First-principles data

When KBaRuO4 [Cmcm] is calculated with r2SCAN, the average volume per atom is 14.7 Å3/atom.
We ran PBE on Li2(N3)Cl [P21/m] and found that its ρ is 1.39 g cm⁻³, its decomposition energy ΔEd (compound minus competing phases) is 21 meV per atom and its crystal binding energy relative to isolated atoms is 4.11 eV atom⁻¹.
When Rb2VO3 [Cmcm] is calculated with r2SCAN+U, the ΔEf is -2.25 eV atom⁻¹.
When Co4O3(AsO4)2 [P-1] is calculated with r2SCAN+U, the ρ is 5.27 g cm⁻³ and the decomposition energy ΔEd (compound minus competing phases) is 43 meV per atom.
When Ba2CuF6 [Cmce] is calculated with r2SCAN, the ΔEf is -3.43 eV atom⁻¹.
We ran PBE on K2YIO6 [Fm-3m] and found that its ρ is 4.51 g cm⁻³, its decomposition energy ΔEd (compound minus competing phases) is -42 meV per atom and its crystal binding energy relative to isolated atoms is 4.27 eV atom⁻¹.
We ran r2SCAN on Mg4TlSbAs2 [P4/mmm] and found that its theoretical band-gap energy is 0.43 eV.
We ran r2SCAN on LaGaAl3 [I4mm] and found that its magnetic moment per atom is 0.00 μB/atom.